Crystal & Symmetry & System & Functional & Atomic volume [Å³/atom] \\
\hline
YScInN3 & I4mm & +2% biaxial strain in the (100) plane & GGA-PBEsol & 13 \\